DFT results

Ca$_3$Ga$_4$O$_9$ [Cmm2, No. 35] / HSE06 / theoretical direct band gap 4.43 eV